First-principles data

Compound, Case, Functional, Remark, Equilibrium charge state over the entire bandgap of amorphous InGa3Zn2O8 [e]
Y_Al near the a-Al2O3/a-InGa3Zn2O8 interface, "0.2 Å from interface 1 in a-InGa3Zn2O8, coordinated by 5 O", HISS, one site in one model; shallow levels aren't counted, 0.00
Hf_Ga near the a-HfO2/a-InGa3Zn2O8 interface, "3.8 Å from interface 1 in a-InGa3Zn2O8, coordinated by 5 O", HSE06, one site in one model; shallow levels aren't counted, 1